DFT results

At the r²SCAN level, InCu4Sn (space group F-43m) shows a room-temperature resistivity of 9.0 μΩ·cm.
At the r²SCAN level, PtAu3 (space group P4/mmm, no. 123) shows a room-temperature resistivity of 4.3 μΩ·cm.